Computed values

hexagonal CsMgPO<sub>4</sub>·6H<sub>2</sub>O (P6<sub>3</sub>mc, hexagonal); r2SCAN+rVV10 shifted to the HSE06 gap; direct-transition absorption onset at α = 1 × 10⁴ cm⁻¹ 8.05 eV; theoretical offset of the absorption onset above the band gap 1.24 eV; direct-transition absorption onset at α = 10 × 10⁴ cm⁻¹ 8.48 eV; coefficient of direct absorption for 589 nm light 0.00 per μm; ideal PCE at 0.5 μm absorber thickness (direct transitions only) 0.0 %
orthorhombic CsNbWO<sub>6</sub> (Imma, orthorhombic); r2SCAN shifted to the HSE06 gap; direct-transition absorption onset at α = 1 × 10⁴ cm⁻¹ 4.41 eV; theoretical offset of the absorption onset above the band gap 0.34 eV; direct-transition absorption onset at α = 10 × 10⁴ cm⁻¹ 4.63 eV; coefficient of direct absorption for 589 nm light 0.00 per μm; ideal PCE at 0.5 μm absorber thickness (direct transitions only) 0.0 %
tetragonal FrTl<sub>2</sub>NbS<sub>4</sub> (I-42m, tetragonal); r2SCAN+rVV10 shifted to the HSE06 gap; direct-transition absorption onset at α = 1 × 10⁴ cm⁻¹ 3.29 eV; theoretical offset of the absorption onset above the band gap 0.05 eV; direct-transition absorption onset at α = 10 × 10⁴ cm⁻¹ 3.51 eV; coefficient of direct absorption for 589 nm light 0.00 per μm; ideal PCE at 0.5 μm absorber thickness (direct transitions only) 2.3 %
Cs2P2S6 (Immm); r2SCAN+rVV10 shifted to the HSE06 gap; direct-transition absorption onset at α = 1 × 10⁴ cm⁻¹ 3.14 eV; theoretical offset of the absorption onset above the band gap 0.23 eV; direct-transition absorption onset at α = 10 × 10⁴ cm⁻¹ 3.64 eV; coefficient of direct absorption for 589 nm light 0.00 per μm; ideal PCE at 0.5 μm absorber thickness (direct transitions only) 3.3 %
trigonal Rb<sub>3</sub>LiMn<sub>2</sub>Cl<sub>8</sub> (P-3m1, trigonal); r2SCAN+U+rVV10 shifted to the HSE06 gap; direct-transition absorption onset at α = 1 × 10⁴ cm⁻¹ 5.62 eV; theoretical offset of the absorption onset above the band gap 0.26 eV; direct-transition absorption onset at α = 10 × 10⁴ cm⁻¹ 6.55 eV; coefficient of direct absorption for 589 nm light 0.00 per μm; ideal PCE at 0.5 μm absorber thickness (direct transitions only) 0.0 %
monoclinic K<sub>2</sub>TlNpCl<sub>6</sub> (P2<sub>1</sub>/c, monoclinic); r2SCAN+rVV10 shifted to the HSE06 gap; direct-transition absorption onset at α = 1 × 10⁴ cm⁻¹ 4.47 eV; theoretical offset of the absorption onset above the band gap 0.80 eV; direct-transition absorption onset at α = 10 × 10⁴ cm⁻¹ 4.85 eV; coefficient of direct absorption for 589 nm light 0.00 per μm; ideal PCE at 0.5 μm absorber thickness (direct transitions only) 0.1 %
K3Ca2PuO6 (C2/m); r2SCAN shifted to the HSE06 gap; direct-transition absorption onset at α = 1 × 10⁴ cm⁻¹ 3.96 eV; theoretical offset of the absorption onset above the band gap 0.77 eV; direct-transition absorption onset at α = 10 × 10⁴ cm⁻¹ 5.31 eV; coefficient of direct absorption for 589 nm light 0.00 per μm; ideal PCE at 0.5 μm absorber thickness (direct transitions only) 0.4 %
triclinic C<sub>16</sub>H<sub>12</sub>N<sub>2</sub>S (P-1, triclinic); r2SCAN+rVV10 shifted to the HSE06 gap; direct-transition absorption onset at α = 1 × 10⁴ cm⁻¹ 3.84 eV; theoretical offset of the absorption onset above the band gap 0.02 eV; direct-transition absorption onset at α = 10 × 10⁴ cm⁻¹ 3.90 eV; coefficient of direct absorption for 589 nm light 0.00 per μm; ideal PCE at 0.5 μm absorber thickness (direct transitions only) 0.2 %
NbO(AsO4) (Pnma); r2SCAN shifted to the HSE06 gap; direct-transition absorption onset at α = 1 × 10⁴ cm⁻¹ 3.99 eV; theoretical offset of the absorption onset above the band gap 0.03 eV; direct-transition absorption onset at α = 10 × 10⁴ cm⁻¹ 4.85 eV; coefficient of direct absorption for 589 nm light 0.00 per μm; ideal PCE at 0.5 μm absorber thickness (direct transitions only) 0.0 %
monoclinic Pd<sub>2</sub>HfF<sub>8</sub> (C2/m, monoclinic); r2SCAN shifted to the HSE06 gap; direct-transition absorption onset at α = 1 × 10⁴ cm⁻¹ 4.00 eV; theoretical offset of the absorption onset above the band gap 0.03 eV; direct-transition absorption onset at α = 10 × 10⁴ cm⁻¹ 4.02 eV; coefficient of direct absorption for 589 nm light 0.00 per μm; ideal PCE at 0.5 μm absorber thickness (direct transitions only) 0.0 %
BaAl2O4 (P212121); r2SCAN shifted to the HSE06 gap; direct-transition absorption onset at α = 1 × 10⁴ cm⁻¹ 6.58 eV; theoretical offset of the absorption onset above the band gap 0.84 eV; direct-transition absorption onset at α = 10 × 10⁴ cm⁻¹ 7.18 eV; coefficient of direct absorption for 589 nm light 0.00 per μm; ideal PCE at 0.5 μm absorber thickness (direct transitions only) 0.0 %
Tl2SnF6 (P-3m1); r2SCAN shifted to the HSE06 gap; direct-transition absorption onset at α = 1 × 10⁴ cm⁻¹ 5.55 eV; theoretical offset of the absorption onset above the band gap 0.06 eV; direct-transition absorption onset at α = 10 × 10⁴ cm⁻¹ 5.75 eV; coefficient of direct absorption for 589 nm light 0.00 per μm; ideal PCE at 0.5 μm absorber thickness (direct transitions only) 0.0 %
trigonal CsMnPuF<sub>6</sub> (P312, trigonal); r2SCAN+U shifted to the HSE06 gap; direct-transition absorption onset at α = 1 × 10⁴ cm⁻¹ 5.74 eV; theoretical offset of the absorption onset above the band gap 2.02 eV; direct-transition absorption onset at α = 10 × 10⁴ cm⁻¹ 7.02 eV; coefficient of direct absorption for 589 nm light 0.00 per μm; ideal PCE at 0.5 μm absorber thickness (direct transitions only) 0.0 %
orthorhombic Rb<sub>2</sub>KPuO<sub>5</sub> (Immm, orthorhombic); r2SCAN shifted to the HSE06 gap; direct-transition absorption onset at α = 1 × 10⁴ cm⁻¹ 3.41 eV; theoretical offset of the absorption onset above the band gap 0.19 eV; direct-transition absorption onset at α = 10 × 10⁴ cm⁻¹ 3.56 eV; coefficient of direct absorption for 589 nm light 0.00 per μm; ideal PCE at 0.5 μm absorber thickness (direct transitions only) 1.8 %
tetragonal HfZrO<sub>4</sub> (HZO) (I4<sub>1</sub>md, tetragonal); r2SCAN shifted to the HSE06 gap; direct-transition absorption onset at α = 1 × 10⁴ cm⁻¹ 5.98 eV; theoretical offset of the absorption onset above the band gap 0.54 eV; direct-transition absorption onset at α = 10 × 10⁴ cm⁻¹ 6.25 eV; coefficient of direct absorption for 589 nm light 0.00 per μm; ideal PCE at 0.5 μm absorber thickness (direct transitions only) 0.0 %
C11H12Cl2 (P-1); r2SCAN+rVV10 shifted to the HSE06 gap; direct-transition absorption onset at α = 1 × 10⁴ cm⁻¹ 6.17 eV; theoretical offset of the absorption onset above the band gap 0.16 eV; direct-transition absorption onset at α = 10 × 10⁴ cm⁻¹ 6.94 eV; coefficient of direct absorption for 589 nm light 0.00 per μm; ideal PCE at 0.5 μm absorber thickness (direct transitions only) 0.0 %
Li6AtBr5 (C2/m); r2SCAN shifted to the HSE06 gap; direct-transition absorption onset at α = 1 × 10⁴ cm⁻¹ 5.21 eV; theoretical offset of the absorption onset above the band gap 0.26 eV; direct-transition absorption onset at α = 10 × 10⁴ cm⁻¹ 5.97 eV; coefficient of direct absorption for 589 nm light 0.00 per μm; ideal PCE at 0.5 μm absorber thickness (direct transitions only) 0.0 %
tetragonal Na<sub>2</sub>Ni(NH<sub>3</sub>)<sub>2</sub>(NH<sub>2</sub>)<sub>4</sub> (I4/m, tetragonal); r2SCAN+rVV10 shifted to the HSE06 gap; direct-transition absorption onset at α = 1 × 10⁴ cm⁻¹ 3.96 eV; theoretical offset of the absorption onset above the band gap 0.36 eV; direct-transition absorption onset at α = 10 × 10⁴ cm⁻¹ 5.57 eV; coefficient of direct absorption for 589 nm light 0.00 per μm; ideal PCE at 0.5 μm absorber thickness (direct transitions only) 0.1 %
triclinic C<sub>22</sub>H<sub>22</sub>CoN<sub>8</sub>O<sub>6</sub>S<sub>2</sub> (P-1, triclinic); r2SCAN+rVV10 shifted to the HSE06 gap; direct-transition absorption onset at α = 1 × 10⁴ cm⁻¹ 4.81 eV; theoretical offset of the absorption onset above the band gap 1.23 eV; direct-transition absorption onset at α = 10 × 10⁴ cm⁻¹ 5.12 eV; coefficient of direct absorption for 589 nm light 0.00 per μm; ideal PCE at 0.5 μm absorber thickness (direct transitions only) 0.1 %
rhombohedral NpO<sub>2</sub>F<sub>2</sub> (neptunyl(VI) fluoride) (R-3m, rhombohedral); r2SCAN+rVV10 shifted to the HSE06 gap; direct-transition absorption onset at α = 1 × 10⁴ cm⁻¹ 4.32 eV; theoretical offset of the absorption onset above the band gap 0.71 eV; direct-transition absorption onset at α = 10 × 10⁴ cm⁻¹ 6.58 eV; coefficient of direct absorption for 589 nm light 0.00 per μm; ideal PCE at 0.5 μm absorber thickness (direct transitions only) 0.0 %
trigonal CdUTiO<sub>6</sub> (P-31c, trigonal); r2SCAN shifted to the HSE06 gap; direct-transition absorption onset at α = 1 × 10⁴ cm⁻¹ 3.88 eV; theoretical offset of the absorption onset above the band gap 0.08 eV; direct-transition absorption onset at α = 10 × 10⁴ cm⁻¹ 4.57 eV; coefficient of direct absorption for 589 nm light 0.00 per μm; ideal PCE at 0.5 μm absorber thickness (direct transitions only) 0.1 %
monoclinic NaCrF<sub>4</sub> (P2<sub>1</sub>/c, monoclinic); r2SCAN+U shifted to the HSE06 gap; direct-transition absorption onset at α = 1 × 10⁴ cm⁻¹ 5.73 eV; theoretical offset of the absorption onset above the band gap 0.41 eV; direct-transition absorption onset at α = 10 × 10⁴ cm⁻¹ 6.96 eV; coefficient of direct absorption for 589 nm light 0.00 per μm; ideal PCE at 0.5 μm absorber thickness (direct transitions only) 0.0 %
triclinic ZnTaO<sub>3</sub> (P-1, triclinic); r2SCAN shifted to the HSE06 gap; direct-transition absorption onset at α = 1 × 10⁴ cm⁻¹ 2.96 eV; theoretical offset of the absorption onset above the band gap 0.28 eV; direct-transition absorption onset at α = 10 × 10⁴ cm⁻¹ 3.04 eV; coefficient of direct absorption for 589 nm light 0.00 per μm; ideal PCE at 0.5 μm absorber thickness (direct transitions only) 4.5 %
tetragonal Hg<sub>4</sub>CdF<sub>10</sub> (I4/m, tetragonal); r2SCAN shifted to the HSE06 gap; direct-transition absorption onset at α = 1 × 10⁴ cm⁻¹ 3.85 eV; theoretical offset of the absorption onset above the band gap 0.65 eV; direct-transition absorption onset at α = 10 × 10⁴ cm⁻¹ 4.79 eV; coefficient of direct absorption for 589 nm light 0.00 per μm; ideal PCE at 0.5 μm absorber thickness (direct transitions only) 0.7 %